Simulation summary

Task: estimate the PBE result for AlMoN2 (space group #123).
Answer: calculated E_gap 0.00 eV